{"compound": "ordered GaP0.8Sb0.2", "space_group": "Imm2", "system": "ε_biax = -0.5% in the (100) plane", "method": "HSE06", "remark": "without LO-TO splitting", "highest zone-center phonon frequency [cm-1]": 389}
{"compound": "Ca2ZnO2I2", "space_group": "C2/m", "method": "r2SCAN", "formation energy [eV/atom]": -2.23}